Calculated properties

With RPBE-D3//r2SCAN+rVV10, we obtain for MgCp2 adsorbed on α-quartz SiO2(0001) with 9.7 geminal silanols per nm² (coverage 0.70 per nm², intact) (remark: the same calculation in r2SCAN+rVV10 missed its lab check) an energy of adsorption, negative when adsorption is favorable of -0.42 eV.
With optB88-vdW//rev-vdW-DF2, we obtain for NHNH adsorbed on Pt(111) (remark: the same calculation in rev-vdW-DF2 missed its lab check) an Ead (negative = bound) of -1.51 eV and an E_f (vs. NH₃(g), H₂(g)) of 1.67 eV.
Calculations on β-phase Si₃N₄(0001) with 6.0 NH₂ and 6.0 NH per square nanometre and SiCl₂ adsorbed on it (non-dissociative adsorption, θ = 0.67 nm⁻²) with ωB97M-V//r2SCAN+rVV10 (remark: not checked against measurements; at best metastable, as a reacted form is lower in r2SCAN+rVV10) yield an energy of adsorption, negative when adsorption is favorable of -1.59 eV.
Calculations on SiF₂ on an initially clean (111) surface of CoSi₂, topmost layers Si-Co-Si (non-dissociative adsorption, θ = 0.91 nm⁻²) with r2SCAN+rVV10 (remark: not checked against measurements) yield an energy of adsorption, negative when adsorption is favorable of -2.76 eV.
With rev-vdW-DF2, we obtain for Mo(N(CH3)2)4 adsorbed on Mo(110) precovered with 24.0 B per nm² (A = 1.75 nm²) (remark: this method missed its lab check on clean surfaces; the search may have missed a lower arrangement of the layer) an Ead (negative = bound) of -4.36 eV.
Calculations on (benzene)(1,3-cyclohexadiene)ruthenium adsorbed on Ru(0001), with a quarter layer of O in hcp hollows (2×2) (non-dissociative adsorption, θ = 0.99 nm⁻²) with r2SCAN+rVV10 (remark: not checked against measurements) yield an energy of adsorption, negative when adsorption is favorable of -1.41 eV.
With rev-vdW-DF2//r2SCAN+rVV10, we obtain for TiCl₄ adsorbed at the a-Al₂O₃ surface with an F density of 7.2 per nm² (non-dissociative adsorption, θ = 0.90 nm⁻²) (remark: not checked against measurements; partly dissociated, with a bond stretched by over 18%; one small patch, and a learned potential made the glass; the surface is metastable, as it has a lower form; a bond of the surface opens) an energy of adsorption, negative when adsorption is favorable of -1.28 eV.
Calculations on Si(OEt)4 adsorbed on bare MgO(100) (non-dissociative adsorption, θ = 0.71 nm⁻²) with HSE06-D3//r2SCAN+rVV10 (remark: not checked against measurements) yield an energy of adsorption, negative when adsorption is favorable of -2.61 eV.
With vdW-DF2, we obtain for TiCl₄/W(110), clean surface (non-dissociative adsorption, θ = 0.88 nm⁻²) (remark: the same calculation in r2SCAN+rVV10 missed its lab check; at best metastable, as a reacted form is lower in r2SCAN+rVV10) an energy of adsorption, negative when adsorption is favorable of -2.13 eV.
With RPBE-D3//r2SCAN+rVV10, we obtain for N₂H₄ adsorbed on the clean m-HfO₂(-111) surface (non-dissociative adsorption, θ = 0.76 nm⁻²) an energy of adsorption, negative when adsorption is favorable of -1.71 eV.
With r2SCAN+rVV10, we obtain for RuO₄ on OH-terminated hexagonal La₂O₃(0001) with 10.0 OH per square nanometre (non-dissociative adsorption, θ = 0.83 nm⁻²) (remark: not checked against measurements; one of several forms of this termination; the surface is metastable, as it has a lower form) an energy of adsorption, negative when adsorption is favorable of -1.32 eV.
Calculations on Sn(NMe2)4 adsorbed on Si0.5Ge0.5(100)-(2×1), with one Cl on each dimer atom (non-dissociative adsorption, θ = 0.82 nm⁻²) with rev-vdW-DF2//r2SCAN+rVV10 (remark: not checked against measurements; the gap nearly closes, so it's sensitive to the cell and method; one random arrangement of the alloy) yield an energy of adsorption, negative when adsorption is favorable of -0.55 eV.
Calculations on Al(N(CH3)2)2(MeCp) adsorbed on Al/Sc-terminated Al3Sc(111) with r2SCAN+rVV10//rev-vdW-DF2 (remark: the same calculation in rev-vdW-DF2 missed its lab check) yield an Ead (negative = bound) of -2.23 eV and an energy of formation from Al(s), CH₄(g), NH₃(g) and H₂(g) of 8.79 eV.
With ωB97M-V//r2SCAN+rVV10, we obtain for SiMe3(NHSiMe3) adsorbed on 4H-SiC(0001), with one OH on each top Si atom (non-dissociative adsorption, θ = 0.56 nm⁻²) (remark: not checked against measurements; an idealized termination) an energy of adsorption, negative when adsorption is favorable of -0.63 eV.
With r2SCAN+rVV10//rev-vdW-DF2, we obtain for C₂H₆* on Si-terminated PtSi(011) (setting with b < a < c) (remark: the same calculation in rev-vdW-DF2 missed its lab check) an Ead (negative = bound) of -0.26 eV and an E_f (vs. CH₄(g), H₂(g)) of 0.54 eV.
With r2SCAN+rVV10, we obtain for AlMe3 adsorbed on GaN(0001), with NH2 on three in four of the top Ga atoms and NH3 on the rest (coverage 0.95 per nm², intact) (remark: not checked against measurements; the slab has an unscreened polarization field; counts from the monomer, though the vapour can be largely dimers) an energy of adsorption, negative when adsorption is favorable of -1.15 eV.
With rev-vdW-DF2//r2SCAN+rVV10, we obtain for CO adsorbed on hydroxylated anatase TiO2(001), with 4.7 terminal OH per nm² (coverage 0.78 per nm², intact) (remark: not checked against measurements; the real surface's reconstruction is left out) an energy of adsorption, negative when adsorption is favorable of -0.23 eV.
Calculations on SiH2(NEt2)2 adsorbed on Si(110), with one H on each top Si atom (non-dissociative adsorption, θ = 0.60 nm⁻²) with RPBE-D3//r2SCAN+rVV10 (remark: not checked against measurements) yield an energy of adsorption, negative when adsorption is favorable of -0.53 eV.
Calculations on atomic O adsorbed on bare bixbyite Y2O3(111) (surface concentration 0.52E14 cm-2) with r2SCAN+rVV10 (remark: not checked against measurements) yield an energy of adsorption, negative when adsorption is favorable of -2.98 eV and an adsorption energy using one-half the total energy of free O₂ as the zero of -0.14 eV.
With RPBE//rev-vdW-DF2, we obtain for WO₂I₂ adspecies on the Si termination of tetragonal WSi₂(112) (remark: the same calculation in rev-vdW-DF2 missed its lab check; the surface itself rearranges; some starts fell apart, so it may be short-lived) an Ead (negative = bound) of -1.50 eV and an energy of formation from W(s), HI(g), H₂O(g) and H₂(g) of -2.47 eV.
With HSE06-D3//r2SCAN+rVV10, we obtain for CO2 adsorbed on AlN(0001), with NH2 on three in four of the top Al atoms and NH3 on the rest (coverage 1.00 per nm², intact) (remark: not checked against measurements; the slab has an unscreened polarization field; at best metastable, as a reacted form is lower in r2SCAN+rVV10) an energy of adsorption, negative when adsorption is favorable of -0.22 eV.
With ωB97M-V//r2SCAN+rVV10, we obtain for BF3 adsorbed on bare monoclinic ZrO2(-111) (coverage 0.75 per nm², intact) (remark: not checked against measurements) an energy of adsorption, negative when adsorption is favorable of -2.54 eV.
With vdW-DF2, we obtain for Hf(MeCp)2Me(OMe) adsorbed on bare TiN(100) (non-dissociative adsorption, θ = 0.56 nm⁻²) (remark: the same calculation in r2SCAN+rVV10 missed its lab check) an energy of adsorption, negative when adsorption is favorable of -0.86 eV.
Calculations on iPrOH adsorbed on a free monolayer of WSe2 (non-dissociative adsorption, θ = 0.66 nm⁻²) with HSE06-D3//r2SCAN+rVV10 (remark: not checked against measurements) yield an energy of adsorption, negative when adsorption is favorable of -0.45 eV.
Calculations on CF₄ on pristine rutile-type SnO₂(110) (non-dissociative adsorption, θ = 0.78 nm⁻²) with ωB97M-V//r2SCAN+rVV10 (remark: not checked against measurements; depends on the slab's thickness) yield an energy of adsorption, negative when adsorption is favorable of -0.48 eV.
Calculations on SiH₃I adsorbate on Mo₃Si(110), Si-terminated with optB88-vdW//rev-vdW-DF2 (remark: the same calculation in rev-vdW-DF2 missed its lab check; some starts fell apart, so it may be short-lived) yield an Ead (negative = bound) of -1.58 eV and a formation energy (gas-phase references: SiH₄, HI, H₂) of -2.25 eV.
With rev-vdW-DF2, we obtain for NMe3 adsorbed on Co(0001), with a full layer of H in fcc hollows (non-dissociative adsorption, θ = 1.19 nm⁻²) (remark: not checked against measurements; at best metastable, as a reacted form is lower in r2SCAN+rVV10) an energy of adsorption, negative when adsorption is favorable of -0.52 eV.
Calculations on AlH3(N(CH3)3) adsorbed on Al-terminated RuAl(100) precovered with 2.5 acac per nm² (1.61 nm² cell, acac: acetylacetonate) with RPBE//rev-vdW-DF2 (remark: the same calculation in rev-vdW-DF2 missed its lab check on clean surfaces) yield an Ead (negative = bound) of 0.33 eV.
Calculations on pyridine adsorbed on bare θ-TaN(0001), ending in Ta (non-dissociative adsorption, θ = 1.12 nm⁻²) with vdW-DF2 (remark: the same calculation in r2SCAN+rVV10 missed its lab check; the surface is metastable, as it has a lower form) yield an energy of adsorption, negative when adsorption is favorable of -1.29 eV.
Calculations on C₂H₂ adsorbed on clean Ge(100)-(2×2), primitive cell, buckled dimers (non-dissociative adsorption, θ = 0.78 nm⁻²) with ωB97M-V//r2SCAN+rVV10 (remark: the same calculation in r2SCAN+rVV10 missed its lab check) yield an energy of adsorption, negative when adsorption is favorable of -1.99 eV.
With RPBE//rev-vdW-DF2, we obtain for chd adsorbed on Al-terminated γ-TiAl(110) (chd: 1,3-cyclohexadiene) (remark: the same calculation in rev-vdW-DF2 missed its lab check) an Ead (negative = bound) of 0.19 eV and an E_f (vs. CH₄(g), H₂(g)) of 7.45 eV.
Calculations on F atom adsorbed on the clean Ir(111) surface (surface concentration 0.98E14 cm-2) with r2SCAN+rVV10 (remark: this method missed its lab check) yield an energy of adsorption, negative when adsorption is favorable of -3.44 eV and an adsorption energy using one-half the total energy of free F₂ as the zero of -2.57 eV.